Formula  Space group  System  experiment  Theory  Remark  Result
hexagonal Mg1 Ni1 Sc1  P-62m  (10-10) face, 18.2-Å-thick slab  -  DFT (r2SCAN)  -  DOS near EF (about ±0.2 eV) 0.776 states/eV per atom
trigonal Al1 Hf2 Mg1 Ni4  P-3m1  (10-10) face, 10.7-Å-thick slab  -  HSEsol  doubtful: it includes the strain energy of another functional's geometry  E_surf 2.50 J/m²
tetragonal Al2 Sc2 Zn1  P4/mbm  -  -  DFT (r2SCAN)  doubtful  DOS near EF (about ±0.2 eV) 0.361 states/eV per atom
hexagonal Al9 Ba1 Pd2  P6/mmm  -  -  OFR2  -  DOS near EF (about ±0.4 eV) 0.352 states/eV per atom
RuPb2  I4/mcm  -  -  DFT (r2SCAN)  -  cell volume per atom 21.8 Å³/atom
rhombohedral C27 Nb2 Si25  R3m  pair in the far arrangement  -  r2SCAN0  doubtful: the moment doesn't fit the electron count, so bands are partly filled on this k-mesh  theoretical widest gap in the density of states around EF 2.632 eV; theoretical energy of the lowest unoccupied state relative to the highest occupied state 0.000 eV; total spin magnetic moment of the cell 1.25 μ_B; largest on-site spin moment 0.475 μ_B
monoclinic As1 In8 P6 Sb1  Pm  neutral V_P (site 6 of 6), vs. pure elements, 32 atoms/cell  -  r2SCAN+SOC  doubtful: it includes the strain energy of another functional's geometry  energy of formation 2.55 eV
monoclinic C5 Sc8  C2/m  Hf_Sc (site 2 of 3), site fraction 1/16  -  DFT (r2SCAN)  -  lattice parameter a 11.11 Å; unit cell dimension b 6.599 Å; unit cell dimension c 7.938 Å; average nearest-neighbor distance at the 3-coordinate dopant site 2.155 Å; volume change per atom -0.429 %
trigonal Al1 Cu1 W1  P3_112  -  -  DFT (PBEsol)  without LO-TO splitting  highest phonon wavenumber at q = 0 (without LO–TO splitting) 363 cm⁻¹
hexagonal In1 Sn1  P-6m2  (11-20) face, 14.6-Å-thick slab  bulk In1 Sn1 (phase not stated): band gap 0 eV (a metal, no gap)  hybrid DFT (HSE06)  -  theoretical bandgap energy 0.00 eV
hexagonal As1 C2 Hf4 Sb1  P-6m2  Zr_Hf (site 1 of 2), site fraction 1/16  -  hybrid DFT (HSE06)  -  DOS near EF (about ±0.4 eV) 0.369 states/eV per atom
La6YSe8  I4/mmm  neutral Se vacancy (6-fold site), 30-atom cell  -  DFT (r2SCAN)  -  average outward breathing displacement of the defect's nearest neighbours 0.029 Å; max. displacement of host atoms 0.033 Å
LuCuAs2  P4/nmm  (100) surface, 7.6 Å film  -  DFT (PBEsol)  -  E_surf 1.33 J/m²
BaPtBi  P63/mmc  (11-20) surface, 4.7 Å film  -  DFT (PBEsol)  -  E_surf 0.52 J/m²
cubic Ir1 La1 Y1 Zn1  F-43m  -  -  optB88-vdW  -  DOS near EF (about ±0.4 eV) 0.580 states/eV per atom
orthorhombic Al3 Ta2  Fdd2  -  -  DFT (r2SCAN)  -  cell volume per atom 16.0 Å³/atom